{"formula": "gas-phase reaction WF6 + Si(OOH)(OSiH3)3 → W(OOSi(OSiH3)3)F5 + HF", "case": "second reactant: a molecular model of a hydroperoxide; surface modeled: silica", "xc": "ωB97M-V//ωB97X-D3(BJ)", "remark": "not checked against measurements", "activation enthalpy at 298 K (from separated reactants, singlet path) [kJ/mol]": 71.8}
{"formula": "gas-phase protonolysis TS for MoO2Br2 + HCl → MoO2BrCl + HBr", "case": "singlet path", "xc": "ωB97X-D3(BJ)", "H-Br distance (forming bond) [Å]": 1.62, "H-Br Mayer bond order (forming bond)": 0.55}
{"formula": "W(110) with an adlayer of B atoms", "case": "1.14 nm² cell", "xc": "optB88-vdW//rev-vdW-DF2", "remark": "lies above a mixture of thinner and denser layers in rev-vdW-DF2", "mean formation energy per adsorbate (2.6 per nm², against BH3(g) and H2(g)) [eV]": -1.30, "mean formation energy per adsorbate (10.5 per nm², against BH3(g) and H2(g)) [eV]": -1.34, "mean formation energy per adsorbate (14.1 per nm², against BH3(g) and H2(g)) [eV]": -1.29, "mean formation energy per adsorbate (22.0 per nm², against BH3(g) and H2(g)) [eV]": -1.25}
{"formula": "hydroxylated α-cristobalite SiO2(101) (single silanols, 4.9 OH/nm²)", "case": "O atom (in Cl3H2HfO3Zr; bonded to Zr and Hf) of the adsorbed product of the step Hf-O-H* + ZrCl4 → Hf-O-ZrCl3* + HCl (earlier: HfCl4 binds at O-H and loses Cl as HCl, then H2O replaces the grafted group's Cl with OH, releasing HCl (three times)), coverage 0.61 per nm²", "xc": "PBEsol ΔSCF on r2SCAN+rVV10 geometries", "remark": "its lab check passed, but had no case like this; the product may have lower forms", "core-level O 1s binding energy (from the vacuum level of the adsorbate-free surface, calibrated to one measured line) [eV]": 536.53, "core-level O 1s binding-energy shift (relative to the substrate's own line) [eV]": -1.42}
{"formula": "Ru(0001) (clean surface)", "case": "reaction [CO2]H* + RuO4 → [CO2]ORuO2(OH)* at a full inhibitor layer of HCOOH (bound by HCOOH → CHO2* + ½ H2; 7.6 per nm²), 1.57 nm² cell, gas at 10 Pa", "xc": "transition-state theory on rev-vdW-DF2//r2SCAN+rVV10", "remark": "not checked against measurements; with estimated vibrations", "log10 of the net rate per site in s⁻¹, ignoring competing reactions (150 °C)": -0.1, "log10 of the net rate per site in s⁻¹, ignoring competing reactions (250 °C)": 0.0, "log10 of the net rate per site in s⁻¹, ignoring competing reactions (350 °C)": 0.0}
{"formula": "OH-terminated amorphous HfO2 (6.7 OH nm⁻²)", "case": "reaction [C5H7O2]* + Ru(EtCp)2 → EtCp* + [C5H7O2]Ru(EtCp)* (Ru(EtCp)2 = bis(ethylcyclopentadienyl)ruthenium) at a full inhibitor layer of acetylacetone (enol) (bound by Hacac + OH* → C5H7O2* + H2O; 3.3 per nm²), less one molecule per cell,, 1.19 nm² cell, gas at 10 Pa", "xc": "transition-state theory on r2SCAN+rVV10", "remark": "not checked against measurements; crowded by its periodic images; from a constrained structure, not a true saddle; one patch of a glass that a learned potential made; the final products' energy is unknown; with estimated vibrations", "log10 of the net rate per site in s⁻¹, ignoring competing reactions (150 °C)": -52.5, "log10 of the net rate per site in s⁻¹, ignoring competing reactions (250 °C)": -42.8, "log10 of the net rate per site in s⁻¹, ignoring competing reactions (350 °C)": -36.3}
{"formula": "a single Ce adatom on Ag(111)", "xc": "r2SCAN+rVV10", "distance to the nearest Ag atom (at the easiest hop's saddle) [Å]": 2.88, "height above the clean surface's outermost atom (at the easiest hop's saddle) [Å]": 2.30, "Bader charge (at the easiest hop's saddle) [e]": 1.34, "magnitude of its Hirshfeld spin moment (at the easiest hop's saddle) [μB]": 1.75}
{"formula": "NbNiAs2", "sg": "Pnma", "case": "r2SCAN structure, axes b < a < c", "xc": "LAK + Boltzmann transport with a constant relaxation time", "remark": "the same calculation in r2SCAN missed its lab check on Hall coefficients for a constant mean free path", "ordinary weak-field Hall coefficient at 295 K (negative if electron-like) (field along a) [×10⁻¹⁰ m³/C]": 7.72, "ordinary weak-field Hall coefficient at 295 K (negative if electron-like) (field along b) [×10⁻¹⁰ m³/C]": 2.13, "ordinary weak-field Hall coefficient at 295 K (negative if electron-like) (field along c) [×10⁻¹⁰ m³/C]": -1.03, "ordinary weak-field Hall coefficient at 295 K (negative if electron-like) (averaged over directions) [×10⁻¹⁰ m³/C]": 2.94}